PBEsol run on Si: the Si(001) surface with 4 Ge added, structure 98ad65 finished: energy from the start = -2.25 eV